Calculated properties

monoclinic ZrO2 in P21/c, No. 14, (Cl_O–v_O) defect complex, charge 0, spin 1/2, on the O site with 3 Zr at a mean 2.09 Å and the O site with 3 Zr at a mean 2.09 Å, about C1 symmetry, nucleus: Zr with 7 O at 2.07 to 2.27 Å, 3.09 Å from the atom with the most spin | PBEsol on HSE06 geometries (remark: hardly checked against measurements for such a metal; much of the isotropic part may be the PAW potential's error; the isotropic part is numerically unsure by about 3 MHz; the orbital term is left out, and may be large; the isotropic part lacks core polarization) | ⁹¹Zr Fermi contact term A_iso 21.2 MHz